Cs₃LiGe₄ (space group #62), (011) surface plane; r2SCAN meta-GGA (remark: perhaps lowered by a distortion); surface energy: 0.28 J/m2
Ba2Al2Se5 (space group C2/c); r²SCAN+rVV10; density: 4.60 g/cm³; energy above competing phases: 10 meV/atom; cohesive energy: 4.54 eV/atom